Simulation summary

Crystal & Symmetry & Case & Functional & Result \\
\hline
Si6 Ta1 Ti2 & C222 & - & r²SCAN & electron-phonon coupling constant λ 0.252; electrons' mean free path at 300 K 15.46 nm \\
Al1 Ca1 Mg1 Zn1 & F-43m & under 1.5 GPa & LDA & volume 19.2 Å³ per atom \\